Computed values

BaIr₂In₅ intermetallic (space group Immm) by r²SCAN => bulk elastic modulus 62 GPa
La₅Zn₂Bi intermetallic (space group I4/mcm) by r²SCAN => mean atomic volume 31.5 A^3/atom
LaNiZnAl (space group R3m) by r²SCAN => ρλ product along the least favorable axis 17.7 ×10⁻¹⁶ Ω m²
strontium indium fluoride Sr₃In₂F₁₂ (space group P4/mbm) by r2SCAN shifted to the HSE06 gap => photon energy at which the direct absorption coefficient reaches 1 μm⁻¹ 7.27 eV, computed onset–gap separation (E_onset − E_gap) 0.15 eV, photon energy at which the direct absorption coefficient reaches 10 μm⁻¹ 8.12 eV, direct-transition absorption coefficient α(589 nm) 0.00 per μm, maximum theoretical PV efficiency for a 0.5-micrometer-thick absorber (direct absorption only) 0.0 %
ZnSiAsP (space group I2₁2₁2₁) by HSE => computed smallest direct gap 1.87 eV, computed band gap with SOC 1.77 eV
La₃Mg₂Zn₉ intermetallic (space group Immm) by r²SCAN => average partial charge on lanthanum by Bader partitioning 1.34 e, average partial charge on magnesium by Bader partitioning 1.44 e, average partial charge on zinc by Bader partitioning -0.77 e
KCN (space group R3m) by r2SCAN shifted to the HSE06 gap => static index of refraction (electronic only) 1.55, optical dielectric constant 2.39, real part of the complex refractive index at 589 nm 1.56, optical birefringence (λ → ∞) 0.190, optical birefringence at 589 nm 0.200, constringence 53 [expt.: KCN (Fm-3m): refractive index = 1.41 (single crystal, at 589 nm, 298 K)]
La₂GeMoO₈ (space group I-4) by r2SCAN + spin-orbit coupling => spin splitting of the valence band 6 meV, SOC-induced conduction-band spin splitting 0.00 meV